Calculated properties

ordered Hf0.25Zr0.75Se2 (space group P1) | PBE | conduction-band effective mass 0.70 mₑ
soda niter (NaNO3), +1% axial strain in the [11-20] direction | PBEsol | conduction-band effective mass 2.43 mₑ
In2 N3 Y1 (space group Immm) | WC (remark: doubtful: the gap is so narrow that the bands may be inverted) | conduction-band effective mass 0.07 mₑ
Mg1 O6 V2 (space group C2/m), pressure: 8 GPa | LDA (remark: doubtful) | conduction-band effective mass 3.01 mₑ
Ba2 Ga1 O6 Ta1 (space group P4/mmm) | TPSS (remark: doubtful) | conduction-band effective mass 0.43 mₑ
ordered Mg0.5Zn0.5Se (space group Cmmm) | PBE | conduction-band effective mass 0.16 mₑ
Al2 Mg1 O6 Si1 (space group P-3m1), +1.5% isotropic strain within the (0001) plane | PBEsol+D3(BJ) | conduction-band effective mass 0.45 mₑ
Ga2 O6 Sc1 Y1 (space group P-3m1), +3% isotropic strain within the (10-10) plane | r2SCAN | conduction-band effective mass 0.36 mₑ
BaPbTi2O6 (space group Pm), -1.5% biaxial strain in the (001) plane, other dimensions held | PBE | conduction-band effective mass 0.69 mₑ
Bi2 Ge1 Se1 Te3, sheet | revPBE | conduction-band effective mass 0.10 mₑ
Hf1 O3 Sr1 (space group R3m) | PBEsol (remark: doubtful) | conduction-band effective mass 0.48 mₑ
Al3As2Sb (space group P3m1) | r2SCAN | conduction-band effective mass 0.33 mₑ
cubic BaTiO3 | PBEsol+U | conduction-band effective mass 0.63 mₑ [measured: BaTiO3 (P4mm): electron mass = 6.5 m_e (n-type)]
La2 Mg1 O4 (space group I4/mmm), biaxially strained by +1.6% in the (001) plane, cell otherwise fixed | LAK | conduction-band effective mass 0.58 mₑ
Cl4 Zr1 (space group P2/c), -4.5% axial strain in the [010] direction | PBE+D3(BJ) (remark: doubtful) | conduction-band effective mass 3.24 mₑ
pyrite-type MgF2, pressure: 10 GPa | PBEsol | conduction-band effective mass 0.50 mₑ
Hf1 O6 Pb2 Ti1 (space group Pmm2), -1% isotropic strain within the (001) plane | optB88-vdW (remark: doubtful) | conduction-band effective mass 1.09 mₑ
Al1 Br1 P1 Rb1 (space group Cc), +0.5% isotropic strain within the (100) plane | PBE+D3(BJ) | conduction-band effective mass 0.30 mₑ
ordered Zr0.25Hf0.75O2 (space group P-4m2) | rSCAN | conduction-band effective mass 0.77 mₑ
AuSbO2 (space group P3m1) | PBEsol (remark: doubtful) | conduction-band effective mass 0.88 mₑ
Ba1 Hf1 O6 Sr1 Ti1 (space group F-43m) | PW91 | conduction-band effective mass 0.64 mₑ
Mo4 S1 Se1 Te6 (space group Pm), +1% [010] uniaxial strain, lateral dimensions fixed | PBE+D3(BJ) (remark: doubtful) | conduction-band effective mass 0.63 mₑ
Al1 B3 N4 (space group Pmm2), pressure: 4 GPa | PBE+D3(BJ) | conduction-band effective mass 0.67 mₑ
ordered Ga0.5Al0.5P (space group P3m1), +1% [0001] uniaxial strain, lateral dimensions fixed | PBE+D3(BJ) | conduction-band effective mass 0.29 mₑ